| compound | symmetry | case | method | remark | total energy minus that of the P3m1 configuration in which 43% of pairs are unlike [meV/atom] |
|---|---|---|---|---|---|
| Ta2MoSi2C5 | P3m1 | 36% unlike-species pairs, P3m1 ordering | rMS-RPBEl | doubtful: it includes the strain energy of another functional's geometry | -34.36 |